Computed values

Calculations on Cd3MnO4 [Pm-3m] (-1.5% uniaxial strain along [001]) with DFT-PBEsol yield a density of 7.592 g/cm³, a mean distance to the nearest neighbour of 2.287 Å, a shortest distance from Cd to its first shell of neighbours of 2.287 Å, a longest distance from Cd to its first shell of neighbours of 2.335 Å and a mean transverse strain of 0.572 %.

With DFT-PBEsol, we obtain for In2GaSb2As [Imm2] (remark: doubtful) a shear modulus (Hill average) of 24.03 GPa, a Young's modulus (Hill average) of 61.94 GPa, a Poisson's ratio (Hill average) of 0.289, a Vickers hardness (empirical estimate) of 3.629 GPa, a longitudinal speed of sound in a polycrystal of 3.794 km/s and a transverse speed of sound in a polycrystal of 2.069 km/s.

Calculations on Ga2NP [Amm2] with r²SCAN+D3(BJ) yield a density of states within about 0.4 eV of the Fermi level of 0.079 states/eV per atom.

With MACE-MPA-0+D3(BJ) (machine-learned potential), we obtain for InGaPAs [Pmm2] (-0.75% biaxial strain in the (001) plane) an energy relative to the unstrained cell of 0.672 meV/atom and a mean in-plane stress, positive in tension of -0.599 GPa.